[r2SCAN+rVV10] amorphous Si46N32C26H28 (SiCN:H, [H] = 21 at.%), reaction Si-C + H2 → Si-H + H-C of one molecule with one Si-C bond, once the molecule has reacted with one 1.9 Å bond taken as typical, where the attacked silicon was bonded to 3 N and 1 C and the departing carbon to 1 H and 3 Si, making angles of 87°, 123° and 136° with the bond (remark: the glass is a bond-switching model): Si–C distance (attacked atom to leaving atom) = 2.71 angstrom, Si···H separation of the attacked centre and the guest molecule's attacking atom = 1.49 angstrom, d(H_attacking–H_transferred) = 2.37 angstrom, r(leaving C···transferred H) = 1.08 angstrom